Simulation summary

crystal & space group & case & method & remark & result \\
\hline
TiAu2Ga & P63/mmc, No. 194 & - & SevenNet-l3i5 (machine-learned potential) & - & enthalpy of formation -0.34 eV atom⁻¹ \\
AgCu2InSe4 & I-42m, No. 121 & using the AgCd2InSe4 cell parameters & DFT (r2SCAN) & without LO-TO splitting & highest phonon wavenumber at q = 0 (without LO–TO splitting) 162 cm-1 \\
Ge6SiC & R3m, No. 160 & ε_[0001] = +1%, uniaxial & r2SCAN+rVV10 & - & electronic DOS in a window of about ±0.2 eV centered on the Fermi energy 0.059 states/eV per atom; E_strain 1.187 meV/atom; uniaxial stress (tension positive) 1.930 GPa \\
GaAl5PAs5 & P3m1, No. 156 & - & vdW-DF2 & - & m_h* (harmonic average over directions) 0.258 m_0 \\
Cd5Se3Te2 & R3m, No. 160 & +1.5% [0001] uniaxial strain, lateral dimensions fixed & DFT-PBEsol & without LO-TO splitting & highest phonon wavenumber at q = 0 (without LO–TO splitting) 185 cm-1 \\
ScZr4Cu & P4/mmm, No. 123 & - & rVV10 & - & electronic DOS in a window of about ±0.2 eV centered on the Fermi energy 1.260 states/eV per atom \\
GaAlN2 & P4/mmm, No. 123 & ε_[100] = -1.5%, uniaxial & DFT-PBEsol & - & calculated lowest direct bandgap 2.295 eV \\
Bi2STeI2 & P3m1 & - & PET-MAD-S 1.6+D3(BJ) (machine-learned potential) & - & V/N 35.2 Å3/atom \\
HgIn4Sb4S & R3m, No. 160 & ε_[1-100] = +2%, uniaxial & hybrid DFT (HSE06) & - & calculated lowest direct bandgap 0.152 eV; E_strain 1.721 meV/atom; uniaxial stress (tension positive) 0.848 GPa \\
Ra2LaMoO6 & Fm-3m & -0.5% biaxial strain in the (001) plane & DFT (r2SCAN) & - & electronic DOS in a window of about ±0.2 eV centered on the Fermi energy 0.410 states/eV per atom; E_strain 0.731 meV/atom; average in-plane stress (tensile positive) -1.460 GPa \\
SrPt2As2 & I4/mmm, No. 139 & - & DFT (r2SCAN) & - & 300 K lattice-scattering resistivity in the basal plane 24.76 μΩ-cm; phonon-limited resistivity along the c axis at 300 K 37.81 μΩ-cm; electron-phonon coupling strength λ 0.582; electronic mean free path ℓ at 300 K 6.300 nm \\
TaNbP4 & P1, No. 1 & - & SevenNet-0 (machine-learned potential) & - & highest zone-center phonon frequency of the computed cell 344.0 cm-1 \\